Calculated properties

crystal, space group, case, theory, remark, result
rhombohedral Zn3InAlO6, R3m, -2% (0001) biaxial strain, PBEsol, -, "hole mass (harmonic mean over directions) 1.123 m_e; energy relative to the unstrained cell 8.398 meV/atom; mean in-plane stress, positive in tension -5.796 GPa"
Mg6ZnO7, C2/m, -, SevenNet-l3i5 (machine-learned potential), without LO-TO splitting, highest zone-center phonon frequency 591 cm-1
orthorhombic lead zirconate titanate 50/50 (Pb2ZrTiO6), Amm2, -, PBE, -, calculated smallest direct gap 2.246 eV
trigonal Al2NP, P3m1, -, r2SCAN, -, calculated smallest direct gap 0.229 eV